Simulation summary

We ran HISS on interstitial H near the SiO₂/Si₀.₇₅Ge₀.₂₅(110) interface, with Si₀.₇₅Ge₀.₂₅ strained to match Si (0.6 Å into the Si0.75Ge0.25 from interface 2, bonded to 1 O at charge +1, bonded to 1 Si at charge -1) (remark: one site in one model; a metastable level in HSE06; the same calculation in HSE06 missed its lab check) and found that its transition level above valence band of Si0.75Ge0.25 (0/-1) is 0.59 eV.